Calculated properties

Within dielectric-dependent range-separated hybrid r2SCAN, K adatom on a freestanding 1T-phase PtS2 monolayer is found to have a most stable charge state for EF at midgap of 1 e, a q_max (stable charge states) of 1 e and a smallest stable q (signed) of -1 e.